At the PBE level, Cd2Zn2PbGeO8 (Pmm2) shows a mass density of 6.901 g/cm³, a nearest-neighbor distance averaged over all atoms of 2.030 Å, a unit-cell parameter a of 3.283 Å, a unit-cell parameter b of 6.265 Å, a c-axis lattice parameter of 8.932 Å and a mean nearest-neighbour (NN) distance of lead for a coordination number of 6 of 2.224 Å.

At the PBE level, ZnCdCr4S8 (F-43m) shows a mass density of 4.044 g/cm³, a nearest-neighbor distance averaged over all atoms of 2.401 Å, a unit-cell parameter a of 10.18 Å, a mean nearest-neighbour (NN) distance of zinc for a coordination number of 4 of 2.394 Å and a mean nearest-neighbour (NN) distance of cadmium for a coordination number of 4 of 2.487 Å.

According to PBEsol, Hf3Co2RuB3 (Amm2) has a mass density of 12.21 g/cm³, a nearest-neighbor distance averaged over all atoms of 2.318 Å, a unit-cell parameter a of 3.244 Å, a unit-cell parameter b of 10.60 Å, a c-axis lattice parameter of 6.222 Å and a mean nearest-neighbour (NN) distance of ruthenium for a coordination number of 12 of 2.578 Å.

At the PBE+D3(BJ) level, Sb2SeSI2 (Pmc21) shows a mass density of 5.651 g/cm³, a nearest-neighbor distance averaged over all atoms of 2.763 Å, a unit-cell parameter a of 4.082 Å, a unit-cell parameter b of 10.26 Å, a c-axis lattice parameter of 8.539 Å and a mean nearest-neighbour (NN) distance of selenium for a coordination number of 3 of 2.734 Å.

At the PBEsol level, EuAg4Au (Cmmm) shows a mass density of 10.66 g/cm³, a nearest-neighbor distance averaged over all atoms of 2.839 Å, a unit-cell parameter a of 5.495 Å, a unit-cell parameter b of 9.652 Å, a c-axis lattice parameter of 4.584 Å and a mean nearest-neighbour (NN) distance of gold for a coordination number of 6 of 2.786 Å.

At the PBEsol level, ScInGa2N4 (P1) shows a mass density of 5.659 g/cm³, a nearest-neighbor distance averaged over all atoms of 1.992 Å, a unit-cell parameter a of 6.301 Å, a unit-cell parameter b of 6.358 Å, a c-axis lattice parameter of 6.636 Å and a mean nearest-neighbour (NN) distance of indium for a coordination number of 4 of 2.137 Å.

At the PBE level, Mg3ZnCd2S3Se3 (Cm) shows a mass density of 3.806 g/cm³, a nearest-neighbor distance averaged over all atoms of 2.482 Å, a unit-cell parameter a of 7.195 Å, a unit-cell parameter b of 12.48 Å, a c-axis lattice parameter of 7.176 Å and a conventional unit cell angle β of 109.5 deg.

According to PBE, Zn4Se3O (Amm2) has a mass density of 4.999 g/cm³, a nearest-neighbor distance averaged over all atoms of 2.261 Å, a unit-cell parameter a of 3.872 Å, a unit-cell parameter b of 9.719 Å, a c-axis lattice parameter of 9.080 Å and a mean nearest-neighbour (NN) distance of oxygen for a coordination number of 4 of 2.124 Å.

At the PBEsol level, beta-silicon carbide shows a mass density of 3.227 g/cm³, a nearest-neighbor distance averaged over all atoms of 1.885 Å, a mean nearest-neighbour (NN) distance of carbon for a coordination number of 4 of 1.885 Å and a mean nearest-neighbour (NN) distance of silicon for a coordination number of 4 of 1.885 Å. When it is measured, the density is 3.22 g/cm³ (3C, 300 K).

At the PBE level, NaH2OCl (Cmcm) shows a mass density of 1.735 g/cm³, a nearest-neighbor distance averaged over all atoms of 1.511 Å, a unit-cell parameter a of 8.077 Å, a unit-cell parameter b of 8.586 Å, a c-axis lattice parameter of 8.441 Å and a mean nearest-neighbour (NN) distance of sodium for a coordination number of 2 of 2.392 Å.

According to r2SCAN, rocksalt lithium chloride has a mass density of 2.156 g/cm³. When it is measured, the density is 2.07 g/cm³ (cubic, 298 K).

According to PBEsol, Na3LiNb4O12 (R3) has a mass density of 4.552 g/cm³, a nearest-neighbor distance averaged over all atoms of 1.976 Å, a unit-cell parameter a of 5.420 Å, a c-axis lattice parameter of 27.51 Å, a mean nearest-neighbour (NN) distance of lithium for a coordination number of 6 of 2.257 Å and a mean nearest-neighbour (NN) distance of sodium for a coordination number of 6 of 2.435 Å.

At the PBEsol level, LaScNb2O8 (I-4) shows a mass density of 5.628 g/cm³, a nearest-neighbor distance averaged over all atoms of 1.951 Å, a unit-cell parameter a of 5.187 Å, a c-axis lattice parameter of 10.92 Å, a mean nearest-neighbour (NN) distance of lanthanum for a coordination number of 8 of 2.427 Å and a mean nearest-neighbour (NN) distance of scandium for a coordination number of 8 of 2.271 Å.

According to PBEsol, ZnCd3S4 (P-43m) has a mass density of 4.748 g/cm³, a nearest-neighbor distance averaged over all atoms of 2.406 Å, a unit-cell parameter a of 5.705 Å, a mean nearest-neighbour (NN) distance of cadmium for a coordination number of 4 of 2.517 Å and a mean nearest-neighbour (NN) distance of zinc for a coordination number of 4 of 2.340 Å.

At the PBEsol level, Rb2AgInBr6 (Fm-3m) shows a mass density of 4.530 g/cm³, a nearest-neighbor distance averaged over all atoms of 2.922 Å, a unit-cell parameter a of 10.86 Å and a mean nearest-neighbour (NN) distance of rubidium for a coordination number of 12 of 3.839 Å.

According to r2SCAN, HfZrTiGeO8 (P222) has a mass density of 6.946 g/cm³, a nearest-neighbor distance averaged over all atoms of 1.885 Å, a unit-cell parameter a of 4.817 Å, a unit-cell parameter b of 5.069 Å, a c-axis lattice parameter of 5.074 Å and a mean nearest-neighbour (NN) distance of titanium for a coordination number of 4 of 1.883 Å.

According to PBE, W2MoSi3Ge3 (C2) has a mass density of 9.745 g/cm³, a nearest-neighbor distance averaged over all atoms of 2.620 Å, a unit-cell parameter a of 4.727 Å, a unit-cell parameter b of 8.197 Å, a c-axis lattice parameter of 6.735 Å and a conventional unit cell angle β of 90.05 deg.

According to r2SCAN, Ru2NiPt3Al6 (Cm) has a mass density of 10.34 g/cm³, a nearest-neighbor distance averaged over all atoms of 2.568 Å, a unit-cell parameter a of 8.234 Å, a unit-cell parameter b of 6.349 Å, a c-axis lattice parameter of 6.524 Å and a conventional unit cell angle β of 108.4 deg.

According to PBEsol, Ga3As2N (Cmc21) has a mass density of 5.719 g/cm³, a nearest-neighbor distance averaged over all atoms of 2.130 Å, a unit-cell parameter a of 11.18 Å, a unit-cell parameter b of 6.402 Å, a c-axis lattice parameter of 6.055 Å and a mean nearest-neighbour (NN) distance of nitrogen for a coordination number of 4 of 1.985 Å.

At the PBE level, Ta3In (Fm-3m) shows a mass density of 14.44 g/cm³, a nearest-neighbor distance averaged over all atoms of 2.907 Å, a unit-cell parameter a of 6.714 Å, a mean nearest-neighbour (NN) distance of tantalum for a coordination number of 8 of 2.907 Å and a mean nearest-neighbour (NN) distance of indium for a coordination number of 8 of 2.907 Å.

At the PBEsol level, SrZn2Cu3 (P6/mmm) shows a mass density of 6.962 g/cm³, a nearest-neighbor distance averaged over all atoms of 2.610 Å, a unit-cell parameter a of 5.307 Å, a c-axis lattice parameter of 3.999 Å, a mean nearest-neighbour (NN) distance of copper for a coordination number of 6 of 2.564 Å and a mean nearest-neighbour (NN) distance of zinc for a coordination number of 6 of 2.519 Å.

According to PBEsol, Ta4N4SeS3 (I4mm) has a mass density of 10.29 g/cm³, a nearest-neighbor distance averaged over all atoms of 2.278 Å, a unit-cell parameter a of 5.025 Å, a c-axis lattice parameter of 12.21 Å, a mean nearest-neighbour (NN) distance of sulfur for a coordination number of 13 of 2.855 Å and a mean nearest-neighbour (NN) distance of selenium for a coordination number of 13 of 2.861 Å.

According to PBE+D3(BJ), BiAsF10 (P4/m) has a mass density of 4.219 g/cm³, a nearest-neighbor distance averaged over all atoms of 1.890 Å, a c-axis lattice parameter of 4.156 Å, a mean nearest-neighbour (NN) distance of bismuth for a coordination number of 6 of 2.018 Å and a mean nearest-neighbour (NN) distance of arsenic for a coordination number of 6 of 1.836 Å.

According to r2SCAN, CsKGe2I6 (R3m) has a mass density of 4.024 g/cm³, a nearest-neighbor distance averaged over all atoms of 2.990 Å, a unit-cell parameter a of 8.366 Å, a c-axis lattice parameter of 22.03 Å, a mean nearest-neighbour (NN) distance of cesium for a coordination number of 12 of 4.294 Å and a mean nearest-neighbour (NN) distance of potassium for a coordination number of 12 of 4.324 Å.